monoclinic hafnium oxide in #14, complex of sulfur at the oxygen position and an oxygen vacancy (S_O–V_O), charge -1, spin 1/2, on the O site with 3 Hf at a mean 2.08 Å and the O site with 3 Hf at a mean 2.08 Å, about C1 symmetry, nucleus: Hf with 7 O at 2.05 to 2.24 Å, 3.49 Å from the atom with the most spin
functional: HSE06 hybrid DFT
remark: hardly checked against measurements for such a metal; this charge is never the stable one; the orbital term is left out, and may be large; the isotropic part lacks core polarization
¹⁷⁷Hf isotropic hyperfine parameter a_iso: 12.3 MHz
¹⁷⁷Hf dipolar HFC A_dip (A∥ = A_iso + 2A_dip): -0.35 MHz